First-principles data

Σ51 (551)[1-10] symmetric tilt grain boundary in rock-salt TaC
functional: PBEsol + SOC + Landauer transport
remark: the same calculation in r2SCAN missed its lab check on pure metals' clean boundaries
specific resistance: 0.902 fΩ m²
mean electron reflection probability: 49.5 %
Landauer conductance per area: 0.5487 ×10¹⁵ S/m²

Al3Ir [P6_3/mmc, hexagonal], vacancy-mediated Al self-diffusion jump, Al(4f) → equivalent Al(4f), d = 2.64 Å, jump vector (0, 0, 0.34) in units of a, b, c
functional: r²SCAN + a wind-force scattering model
remark: this method missed its lab check; the lattice has imaginary phonons in one or more functionals; the scattering model may not suit this case; its sign is often wrong in transition metals
electron-wind coefficient K, the wind's effective charge times the resistivity (negative if pushed along the electron flow) (current along the jump): -253 μΩ cm

reaction TiBr* + H* → Ti* + HBr* on Si-terminated C54-TiSi2(111)
functional: harmonic transition-state theory on rev-vdW-DF2
remark: this method missed its lab check on barriers
log10 of the forward rate constant in s⁻¹ (200 °C, per site at unit coverages): -10.0
log10 of the forward rate constant in s⁻¹ (300 °C, per site at unit coverages): -5.9
log10 of the forward rate constant in s⁻¹ (400 °C, per site at unit coverages): -3.1
log10 of the backward rate constant in s⁻¹ (300 °C, per site at unit coverages): 12.5

indium gallium oxide (amorphous, 1 In per 2 Ga), O atom (bonded to 3 Ga; 3.65 Å from the defect) at an O vacancy (charge +2; the missing O was bonded to 1 In and 2 Ga; nearest metals Ga at 2.1 Å, In at 2.1 Å, Ga at 2.2 Å, Ga at 2.6 Å and Ga at 3.4 Å)
functional: r²SCAN
remark: such values missed their lab check; a learned potential made the glass; includes a lasting rearrangement of the glass
quadrupole coupling C_Q of ¹⁷O: 5.75 MHz
field-gradient asymmetry η: 0.46